Simulation summary

Crystal & Symmetry & System & Theory & Remark & Result \\
\hline
reaction CH$_3$NH* → CH$_3$* + NH* on Si-terminated IrSi(011) (axes b < a < c) & - & - & RPBE//rev-vdW-DF2 & - & E$_{TS}$ − E$_{IS}$, with the adsorbed reactant as initial state 2.83 eV \\
a 4-atom Co cluster on monolayer h-BN & - & lowest flat-lying form & r²SCAN+rVV10 & - & minimum Co-Co interatomic distance in the cluster 2.26 Å; nearest-neighbour distance to surface N 2.09 Å; overall charge state of the cluster from Bader charge analysis 0.46 e; net Hirshfeld spin moment of the cluster 8.1 Bohr magnetons; energy to detach the cluster from the support with its shape held frozen (positive if bound) 0.73 eV \\
4H-SiC & P63mc & As on Si's site next to a vacancy of C, on the hexagonal site of Si and the quasi-cubic site of C, net spin 0 μB at charge +3 and 1 μB at charge +2 & HSE06 & the pair isn't bound at some charges; such energies were too low in their lab check & vertical emission energy for radiative electron capture at charge state +3 1.87 eV; vertical optical transition energy for electron ionization at q = +2 2.91 eV; vertical emission energy for radiative capture of a hole by the defect in charge state +2 0.23 eV; E$_{abs}$ for hole photoemission to the valence band from q = +3 (vertical) 1.27 eV \\
the reaction SiCl2* → SiCl* + Cl* on Ni/Si-terminated NiSi(010) (axes b < a < c) & - & - & optB88-vdW//rev-vdW-DF2 & the same calculation in rev-vdW-DF2 missed its lab check; the surface itself rearranges & E$_{TS}$ − E$_{IS}$, with the adsorbed reactant as initial state 0.41 eV; E$_{TS}$ − E(gas-phase reactant) -2.20 eV \\
Ir(111) slab with a single Sc-for-Ir substitution at 2.2 Å depth & - & - & rev-vdW-DF2 & this method missed its lab check on pure metals & ΔE$_{sub}$ (Sc from Sc(s), Ir to Ir(s)) -2.75 eV; solute segregation energy (zero at the corresponding site 4.4 Å deep, negative where this site is more stable) -0.63 eV \\
methyl-terminated amorphous SiO$_2$ with residual OH (2.8 Si-CH$_3$ and 1.4 OH per nm²), a model of SiOCH & - & reaction O-[C3H9Si]* + RuCp2 → O-Ru(C5H5)* + [C3H9Si]C5H5 (RuCp2 = bis(cyclopentadienyl)ruthenium) at a full inhibitor layer of (dimethylamino)trimethylsilane (bound by SiMe3(NMe2) + H* → SiC3H9* + C2H7N; 0.7 per nm²), 1.45 nm² cell & optB88-vdW//r²SCAN+rVV10 & not checked against measurements; a higher saddle may lie on the way; from a constrained structure, not a true saddle; one patch of a glass that a learned potential made; the slab may have a lower form & apparent activation energy relative to the separated reactants 2.69 eV; energy barrier with respect to the adsorbed state 3.48 eV \\
the reaction C6H6* → cyclo[CCHCHCHCHCH]* + H* on Si-terminated tetragonal MoSi2(112) precovered with 16.9 Si per nm² & - & 1.24 nm² cell & rev-vdW-DF2 & not checked against measurements; the surface itself rearranges; the layer rearranges into a lower form than its reference; the layer has a lower arrangement that the search missed & reaction energy E$_{rxn}$, non-interacting separate adsorbates -0.74 eV \\
alpha-Si3N4 & P31c & interstitial Cr & DD-RSH-CAM & a lower state may be missing; less sure for a partly filled d or f shell; this method missed its lab check & (+2/+1) level relative to the valence band maximum 2.85 eV; (+2/+1) level's depth below the conduction band minimum 4.41 eV; (+1/−3) level relative to the valence band maximum 6.03 eV; (+1/−3) level's depth below the conduction band minimum 1.22 eV \\
AlN(0001) with every outermost Al singly capped (NH$_2$:NH$_3$ = 3:1), after adsorptive uptake of 1.0 HF nm⁻² & - & 1.00 nm² cell & HSE06//r²SCAN+rVV10 & the polar slab has an unscreened field & shift of the vacuum level from the unmodified surface, relative to the potential deep in the slab 0.04 eV \\
non-crystalline SiO$_2$ with 1 mol of OH per 6 mol of Si (simulation cell Si$_{36}$O$_{75}$H$_6$) & - & one Xe atom, at one cell's lowest site, centred 3.49 Å from the nearest atom of the undisturbed glass, closest contact Xe to O 3.56 Å, at rest & r²SCAN+rVV10 & the glass is a bond-switching model & harmonic wavenumber ν̃ of the highest-frequency guest mode in a rigid glass matrix 50 cm-1; guest harm. vib. freq. (2nd highest, glass fixed) 40 cm-1; rigid-host harmonic frequency ω of guest mode 3 (in descending order of frequency) 20 cm-1 \\
gas-phase reaction Al(C2H5)2(EtCp) → Al(C2H5)2 + EtCp & - & - & RPBE//PBE0-D3(BJ) & not checked against measurements & molar reaction enthalpy at 298 K 248.6 kJ mol⁻¹ \\
InGaZnO$_4$:Sc (R3m, 25% substitution on the Ga site, [Sc] = 3.1×10²¹ cm⁻³) & - & crystal with Ga and Zn in separate layers, periodic array of neutral dopants, at the undoped r2SCAN lattice, no spin-orbit coupling & TASK on r²SCAN geometries & not checked against measurements & no. of free carriers per dopant (host conduction or valence band) 0.00 \\
zincblende InP & F-43m & Co replacing In, charge -1, 3 unpaired electrons, no free-carrier scattering, 1e20 defects/cm³, 300 K, relaxation-time approximation & HSE06 (partly with r²SCAN force constants) + T-matrix and Boltzmann transport & the same calculation in r2SCAN missed its lab check on dopants that give free carriers; the defect's scattering is probably a little low; leaves out scattering by the defect's spin or reorientation & 50% accumulation frequency of the lattice thermal conductivity 1.4 THz; phonon mean free path ℓ at which the normalised accumulated κ is 50% 670 nm \\
ZrO$_2$ in the tetragonal P42/nmc structure with Be replacing 3.12% of the cations, charge-balanced by vacancies on 1.56% of the O sites & - & clamped to the polar phase's (111) plane at -2% biaxial strain, in its own lowest orientation, one quasi-random Zr31BeO63 cell & r2SCAN & the same calculation in r2SCAN+rVV10 missed its lab check; the tetragonal cell is distorted, and is tetragonal only on average; linear only in small fields & average low-frequency dielectric constant at constant strain 44.5; clamped out-of-plane static dielectric constant, with the fourfold axis tilted about 55° from the normal 55.6; smallest principal static relative permittivity, strain-clamped 19.8; intermediate principal value of the clamped static dielectric tensor 41.1; maximum principal value of the clamped static dielectric tensor (constant strain) 72.4 \\
amorphous gallium zinc oxide (1:2 Ga:Zn) with one O replaced by F & - & at an O site originally bonded to Ga at 1.86 Å, Ga at 1.87 Å, Zn at 2.00 Å & HSE06 & a learned potential made the glass; not checked against measurements; one site in one model & incorporation energy of ½F$_2$ into the O vacancy (initial charge 0, final charge +1, Fermi energy at the CBM, negative if exothermic) -3.91 eV; incorporation energy of ½F$_2$ into the O vacancy (initial charge +2, final charge +1, Fermi energy at the CBM, negative if exothermic) -4.62 eV \\
reaction of adsorbed cyclo[CCH(O)CH$_2$CH$_2$CCHCH$_2$CH] with adsorbed O to adsorbed cyclo[CCH(O)CH$_2$CH$_2$CCHCHCH] and OH on Rh(111) & - & - & optB88-vdW//rev-vdW-DF2 & not checked against measurements & reaction energy E$_{rxn}$, non-interacting separate adsorbates -0.31 eV \\